Computed values

Al15AgNi2Mo3 in Cm, #8 by r²SCAN → volume 15 Å³/atom
AgCuSbO3 in Pc, #7, P = 10 GPa by HSE06 → volume 12 Å³/atom